Computed values

Gd4Te7 (space group P-42m) by r2SCAN -> crystal density 7.42 g/cm³, energy relative to competing phases 28 meV atom⁻¹, E$_{coh}$ per atom 4.39 eV per atom, total density of states (TDOS) at E$_{F}$ 0.13 per eV per atom
NbMn$_{2}$NiP$_{2}$ (space group #26) by PBEsol+DMFT at 600 K with a fixed double counting -> smaller of the magnetic-ion shares of the valence and conduction band edge states in DMFT, taken as 0 when no gap exists or a wide band sets it 0.00 %
Ti2NiRh5 (space group Pbam) by r2SCAN -> E$_{form}$ -0.6 eV per atom
Ag$_{4}$Hg$_{3}$Sn$_{2}$Se$_{9}$ (space group #1) by HSE06 -> calculated E$_{g}$ 1.0 eV